DFT results

- Sc$_4$HfAl$_2$ (space group R-3m, #166), (0001) face, 21.8-Å-thick slab: optB88-vdW (remark: doubtful: it includes the strain energy of another functional's geometry) surface energy per unit area 1.3 J/m²
- Y$_5$Pt$_2$Ag (space group Fmmm, #69), Al incorporated on the Pt sublattice (Al$_{\mathrm{Pt}}$), 1 of 8 replaced: SevenNet-0 (machine-learned potential) substitutional energy 1.8 eV
- Mn2Rh3Sb (space group P-3m1), Fe substituting for Mn, 1 in 12: PBEsol unit cell dimension a 4.339 Å, c 5.357 Å, doped-site bond distance d$_{avg}$, averaged over the 14 nearest neighbours 2.822 Å, relative change in volume per atom -0.139 %
- 3R-YCuO$_2$, Ag incorporated on the Cu sublattice (Ag$_{\mathrm{Cu}}$), 1 of 7 replaced: PBEsol calculated largest energy gap near the Fermi level 2.619 eV, calculated HOMO-LUMO gap 2.619 eV [expt.: undoped YCuO2 (phase not stated): optical gap = 3.5 eV]
- RbK2TeH (space group No. 123), Te-site Bi, site fraction 1/8: PBEsol+D3(BJ) (remark: doubtful: differences from other cells or methods may come from unequal k-meshes, smearings or other settings) highest spin magnetic moment among all atomic sites 0.440 μ_B
- CeNbO4 (space group I41/a), (001) surface, 11.2 Å film: TASK highest spin magnetic moment among all atomic sites 0.999 μ_B
- NaInGe2O6 (space group C2/c), neutral O vacancy (3-fold site), 40-atom cell: HSE06 calculated largest energy gap near the Fermi level 3.503 eV, calculated HOMO-LUMO gap 3.503 eV
- SrNi$_2$Ga$_2$, (101) slab, ca. 12 Å thick, in the ordered crystal's own setting, outermost Ga sites occupied by Al: PBEsol mean NN distance 2.449 Å, geometric thickness (center to center of the outermost atoms) 10.55 Å, substituent–host nearest-neighbor distance in the film 2.282 Å
- NbAuAl (space group P-6m2, #187), (11-20) face, 10.9-Å-thick slab: HSE06 calculated E$_g$ 0.0 eV
- WNi$_3$ (space group I4/mmm, #139), neutral Ni vacancy (V$_{\mathrm{Ni}}$) (site 1 of 2), in the tungsten-rich limit, using a cell of 36 atoms: r2SCAN+rVV10 formation energy E$_f$ 1.8 eV
- TiMo$_3$Si$_2$C$_6$ (space group P3m1, #156), Zr incorporated on the Ti sublattice (Zr$_{\mathrm{Ti}}$), 1 of 4 replaced: r2SCAN+SOC density of states within about 0.4 eV of the Fermi energy 0.386 states/eV per atom
- Ba$_2$In$_7$Al (space group C222, #21): r2SCAN unit cell dimension a 6.983 Å, lattice constant b 6.993 Å, c 12.05 Å
- Sc8FeCu2 (space group C2/m): HSE06 (remark: doubtful: it includes the strain energy of another functional's geometry) E$_{form}$ -0.1 eV/atom
- Ba$_2$CuZn$_7$ (space group P-4m2, #115), Ga incorporated on the Zn sublattice (Ga$_{\mathrm{Zn}}$) (site 2 of 5), 14.3% Ga doping: vdW-DF3-opt2 density of states within about 0.4 eV of the Fermi energy 0.590 states/eV per atom
- Co$_2$Al$_2$Ge (space group P-3m1, #164), neutral interstitial Co (Co$_{\mathrm{i}}$), 30-atom host supercell, chemical potentials taken from the elemental phases: mBEEF (remark: doubtful: it includes the strain energy of another functional's geometry) formation energy E$_f$ -1.3 eV
- IrSbAs (space group P2$_1$/c, #14): r2SCAN calculated minimum direct energy gap 1.037 eV